DFT results

Compound & System & Functional & Remark & Arrhenius activation energy of desorption of the gaseous product (250 °C) [eV] & Log10 of the rate constant of desorption of the gaseous product in s⁻¹ (250 °C) \\
\hline
OH-terminated amorphous HfO2 (6.7 groups/nm²) with Mo(CO)5* from Mo(CO)6 adsorption (CO given off as the byproduct) & reaction Mo(CO)5* + H2 → Mo(CO)4(H2)* + CO, 1.19 nm² cell, gas at 10 Pa & transition-state theory on ωB97M-V//r²SCAN+rVV10 & not checked against measurements; one patch of a glass that a learned potential made & 0.29 & 11.6 \\